First-principles data

- h-BN, H<sub>i</sub>–H<sub>i</sub> center, at the measured lattice, charge +1, spin 1/2, about Cs symmetry, nucleus: B with 3 N at 1.44 to 1.45 Å, 3.03 Å from the atom with the most spin, mean of 2 alike: r²SCAN on HSE06 geometries (remark: this charge is never the stable one; in a test radical the isotropic part was over 25% off the all-electron value) isotropic component of the boron-11 hyperfine interaction -6.17 MHz, dipolar hyperfine coupling T of ¹¹B (A∥ = a<sub>iso</sub> + 2T) 0.93 MHz